r²SCAN predicts that Sn<sub>4</sub>S<sub>5</sub> (space group #87) ((110) plane strained biaxially by +2.4%, remaining dimensions unchanged) has a mean distance to the nearest neighbour of 2.665 Å, a shortest distance from Sn to its first shell of neighbours of 2.637 Å and a longest distance from Sn to its first shell of neighbours of 3.129 Å.

r²SCAN predicts that Si2Ge3C (space group Imm2) (+1% biaxial strain in the (001) plane, other dimensions held) has a mean distance to the nearest neighbour of 2.154 Å, a shortest distance from Ge to its first shell of neighbours of 2.011 Å and a longest distance from Ge to its first shell of neighbours of 2.412 Å.

r²SCAN predicts that HfZr<sub>5</sub>C<sub>3</sub>N<sub>3</sub> (space group #156) (with the lattice vectors of HfNb<sub>5</sub>C<sub>3</sub>N<sub>3</sub>) has a mean distance to the nearest neighbour of 2.211 Å and a mean distance from the Zr site to its 6 nearest neighbours of 2.237 Å.

r²SCAN gives MgSc2GeO6 (space group P-3m1) (+1.6% biaxial strain in the (0001) plane, other dimensions held) a mean distance to the nearest neighbour of 1.985 Å, a shortest distance from O to its first shell of neighbours of 1.894 Å and a longest distance from O to its first shell of neighbours of 2.055 Å.

r²SCAN gives Sc<sub>2</sub>TeS (space group #194) ((0001) plane strained biaxially by -3.6%, remaining dimensions unchanged) a mean distance to the nearest neighbour of 2.618 Å, a shortest distance from Sc to its first shell of neighbours of 2.528 Å and a longest distance from Sc to its first shell of neighbours of 2.528 Å.

r²SCAN predicts that RuPt<sub>2</sub>Al<sub>4</sub> (space group #166) (uniaxial [0001] strain of +2%, laterally clamped) has a mean distance to the nearest neighbour of 2.568 Å, a shortest distance from Ru to its first shell of neighbours of 2.598 Å and a longest distance from Ru to its first shell of neighbours of 2.999 Å.

HSE06 gives LiRuF<sub>6</sub> (space group #149) ((0001) plane strained biaxially by +2.4%, remaining dimensions unchanged) a mean distance to the nearest neighbour of 1.893 Å, a shortest distance from Ru to its first shell of neighbours of 1.857 Å and a longest distance from Ru to its first shell of neighbours of 1.857 Å.

r2SCAN+rVV10 predicts that Sn<sub>2</sub>Pb<sub>2</sub>S<sub>2</sub>TeSe (space group #6) (uniaxial [100] strain of +2.4%, laterally clamped) has a mean distance to the nearest neighbour of 2.761 Å, a shortest distance from Pb to its first shell of neighbours of 2.851 Å and a longest distance from Pb to its first shell of neighbours of 3.667 Å.

r²SCAN gives perovskite KMgF3 (space group Pm-3m) (+2.25% shear strain between [001] and [110]) a mean distance to the nearest neighbour of 2.145 Å, a shortest distance from Mg to its first shell of neighbours of 1.985 Å and a longest distance from Mg to its first shell of neighbours of 1.985 Å.

r²SCAN gives WP<sub>2</sub> (space group #12) ([100], [010] shear strain component = +5.4%) a mean distance to the nearest neighbour of 2.366 Å, a shortest distance from P to its first shell of neighbours of 2.191 Å and a longest distance from P to its first shell of neighbours of 2.806 Å.

r²SCAN predicts that VMoN (space group Imma) (on the lattice of TiMoN) has a mean distance to the nearest neighbour of 2.032 Å and a mean distance from the V site to its 3 nearest neighbours of 2.051 Å.

r²SCAN predicts that damiaoite (PtIn<sub>2</sub>) (uniaxial [110] strain of +2.25%, laterally clamped) has a mean distance to the nearest neighbour of 2.784 Å, a shortest distance from In to its first shell of neighbours of 2.784 Å and a longest distance from In to its first shell of neighbours of 2.806 Å.

PBEsol gives MoNiRu (space group P-6m2) (on the lattice of MoNiCu) a mean distance to the nearest neighbour of 2.413 Å and a mean distance from the Ru site to its 11 nearest neighbours of 2.562 Å.

PBEsol gives InAl<sub>2</sub>PAs<sub>2</sub> (space group #119) (with the lattice vectors of GaAl<sub>2</sub>PAs<sub>2</sub>) a mean distance to the nearest neighbour of 2.398 Å and a mean distance from the In site to its 4 nearest neighbours of 2.540 Å.

r²SCAN gives VGe2 (space group P6222) (on the lattice of TiGe2) a mean distance to the nearest neighbour of 2.671 Å and a mean distance from the V site to its 10 nearest neighbours of 2.770 Å.

r²SCAN predicts that Cu3Au-type Ni<sub>3</sub>Sn ((001) plane strained biaxially by +3%, remaining dimensions unchanged) has a mean distance to the nearest neighbour of 2.647 Å, a shortest distance from Ni to its first shell of neighbours of 2.647 Å and a longest distance from Ni to its first shell of neighbours of 2.686 Å.

r²SCAN gives Al<sub>2</sub>S<sub>2</sub>Te (space group #109) (with the lattice vectors of Ga<sub>2</sub>S<sub>2</sub>Te) a mean distance to the nearest neighbour of 2.342 Å and a mean distance from the Al site to its 4 nearest neighbours of 2.372 Å.

r²SCAN gives Cs2PoBrCl5 (space group I4mm, #107) (under biaxial strain of +3% in the (100) plane, other dimensions fixed) a mean distance to the nearest neighbour of 2.901 Å, a shortest distance from Cl to its first shell of neighbours of 2.617 Å and a longest distance from Cl to its first shell of neighbours of 2.621 Å.

r²SCAN gives w-BN ([1-100], [11-20] shear strain component = +1.12%) a mean distance to the nearest neighbour of 1.555 Å, a shortest distance from N to its first shell of neighbours of 1.555 Å and a longest distance from N to its first shell of neighbours of 1.576 Å.

r²SCAN predicts that α-Zr ([11-20], [0001] shear strain component = +4.5%) has a mean distance to the nearest neighbour of 3.133 Å, a shortest distance from Zr to its first shell of neighbours of 3.133 Å and a longest distance from Zr to its first shell of neighbours of 3.251 Å.

r²SCAN gives Cu<sub>2</sub>Ga<sub>3</sub> (space group #164) (uniaxial [0001] strain of +2.25%, laterally clamped) a mean distance to the nearest neighbour of 2.506 Å, a shortest distance from Cu to its first shell of neighbours of 2.503 Å and a longest distance from Cu to its first shell of neighbours of 2.839 Å.

r²SCAN predicts that Na<sub>2</sub>AcLaSe<sub>4</sub> (space group #10) (with the lattice vectors of Na<sub>2</sub>AcYSe<sub>4</sub>) has a mean distance to the nearest neighbour of 3.024 Å and a mean distance from the La site to its 6 nearest neighbours of 3.007 Å.

r²SCAN predicts that MgAgCl<sub>3</sub> (space group #148) ((0001) plane strained biaxially by +4.5%, remaining dimensions unchanged) has a mean distance to the nearest neighbour of 2.548 Å, a shortest distance from Cl to its first shell of neighbours of 2.544 Å and a longest distance from Cl to its first shell of neighbours of 2.563 Å.

r²SCAN gives CdZnSeTe (space group Pmm2) (+3% biaxial strain in the (001) plane, other dimensions held) a mean distance to the nearest neighbour of 2.637 Å, a shortest distance from Cd to its first shell of neighbours of 2.718 Å and a longest distance from Cd to its first shell of neighbours of 2.850 Å.